crystal  symmetry  lab value  theory  result
Ca3Si2O7  P21/c  density = 2.988 g/cm³ (298 K)  r²SCAN  crystal density 2.98 g/cm³; formation energy ΔE_cp relative to the most competing phases 5 meV atom⁻¹; crystal binding energy relative to isolated atoms 6.26 eV per atom
rhombohedral Au₃NaTe₂  R3̄m  -  r2SCAN, of the electrons alone  RI 2.536